Computed values

Within CCSD(T)//ωB97X-D3(BJ), the gas-phase dissociation CHFI2 → CFI2 + H (remark: not checked against measurements) is found to have a bond dissociation energy D_0 of 4.00 eV.

Within PBE0-D3(BJ)//ωB97X-D3(BJ), the gas-phase dissociation Hdmamp → CH2NMe2 + (CH3)2COH (parent molecule: 1-dimethylamino-2-methyl-2-propanol) (remark: not checked against measurements) is found to have a bond dissociation energy D_0 of 3.00 eV.

Within ωB97M-V//ωB97X-D3(BJ), the gas-phase dissociation BF3(SMe2) → BF2(SMe2) + F (remark: not checked against measurements) is found to have a bond dissociation energy D_0 of 7.28 eV.

the HfH2 + O channel of gas-phase Hf(O)H2 dissociation was studied in B2GP-PLYP-D3(BJ)//ωB97X-D3(BJ) (remark: not checked against measurements), where its bond dissociation energy D_0 equals 8.05 eV.

the YI + I channel of gas-phase YI2 dissociation was studied in PBE0-D3(BJ)//ωB97X-D3(BJ) (remark: not checked against measurements), where its bond dissociation energy D_0 equals 3.79 eV.

Within B2GP-PLYP-D3(BJ)//ωB97X-D3(BJ), the HfO + F channel of gas-phase HfOF dissociation (remark: not checked against measurements) is found to have a bond dissociation energy D_0 of 5.78 eV.

the gas-phase dissociation Ir(OMe) → Ir + OCH3 was studied in B2GP-PLYP-D3(BJ)//ωB97X-D3(BJ) (remark: not checked against measurements), where its bond dissociation energy D_0 equals 2.86 eV.

the gas-phase dissociation GaCl(OiPr) → GaCl + OiPr was studied in ωB97M-V//ωB97X-D3(BJ) (remark: not checked against measurements), where its bond dissociation energy D_0 equals 1.45 eV.

the SnF3 + Br channel of gas-phase SnF3Br dissociation was studied in r2SCAN-D4//ωB97X-D3(BJ) (remark: not checked against measurements), where its bond dissociation energy D_0 equals 3.01 eV.

Within ωB97M-V//ωB97X-D3(BJ), the gas-phase dissociation AlH2(NMe3) → AlH2 + NMe3 (remark: not checked against measurements) is found to have a bond dissociation energy D_0 of 1.14 eV.

the gas-phase dissociation MoO2Cl(OtBu) → MoO2Cl + OtBu was studied in PBE0-D3(BJ)//ωB97X-D3(BJ) (remark: not checked against measurements), where its bond dissociation energy D_0 equals 4.28 eV.

the NbI3 + I channel of gas-phase NbI4 dissociation was studied in B2GP-PLYP-D3(BJ)//ωB97X-D3(BJ) (remark: not checked against measurements), where its bond dissociation energy D_0 equals 3.13 eV.

the gas-phase dissociation SiMe2(CF3) → SiMe(CF3) + CH3 was studied in B2GP-PLYP-D3(BJ)//ωB97X-D3(BJ) (remark: not checked against measurements), where its bond dissociation energy D_0 equals 2.71 eV.

Within ωB97M-V//ωB97X-D3(BJ), the gas-phase dissociation Fe(CO)4(OH2) → Fe(CO)3(OH2) + CO (remark: not checked against measurements; the double hybrid and the other functionals disagree) is found to have a bond dissociation energy D_0 of 0.85 eV.

the SnCl2(NCO) + Cl channel of gas-phase SnCl3(NCO) dissociation was studied in B2GP-PLYP-D3(BJ)//ωB97X-D3(BJ) (remark: not checked against measurements), where its bond dissociation energy D_0 equals 3.53 eV.

the gas-phase dissociation SiH3(OtBu) → SiH2(OtBu) + H was studied in B2GP-PLYP-D3(BJ)//ωB97X-D3(BJ) (remark: not checked against measurements), where its bond dissociation energy D_0 equals 3.82 eV.

the gas-phase dissociation ZnHF → ZnH + F was studied in CCSD(T)//ωB97X-D3(BJ) (remark: not checked against measurements), where its bond dissociation energy D_0 equals 5.59 eV.

the gas-phase dissociation Ru(C2H4)(CO)3 → Ru(C2H4)(CO)2 + CO was studied in B2GP-PLYP-D3(BJ)//ωB97X-D3(BJ) (remark: not checked against measurements), where its bond dissociation energy D_0 equals 1.69 eV.

the gas-phase dissociation In(NMe2) → In + NMe2 was studied in ωB97M-V//ωB97X-D3(BJ) (remark: not checked against measurements), where its bond dissociation energy D_0 equals 2.42 eV.

Within ωB97M-V//ωB97X-D3(BJ), the gas-phase dissociation SnMe3(NHMe) → SnMe3 + NHMe (remark: not checked against measurements) is found to have a bond dissociation energy D_0 of 2.96 eV.

the gas-phase dissociation 2-C4F8 → CF3CFCFCF2 + F (parent molecule: (E)-octafluoro-2-butene) was studied in PBE0-D3(BJ)//ωB97X-D3(BJ) (remark: not checked against measurements), where its bond dissociation energy D_0 equals 4.62 eV.

Within PBE0-D3(BJ)//ωB97X-D3(BJ), the gas-phase dissociation MoOClI → MoOCl + I (remark: not checked against measurements) is found to have a bond dissociation energy D_0 of 3.10 eV.

Within CCSD(T)//ωB97X-D3(BJ), the gas-phase dissociation InEt → In + C2H5 (remark: not checked against measurements) is found to have a bond dissociation energy D_0 of 1.96 eV.

the gas-phase dissociation VO2F → VO2 + F was studied in PBE0-D3(BJ)//ωB97X-D3(BJ) (remark: not checked against measurements), where its bond dissociation energy D_0 equals 5.49 eV.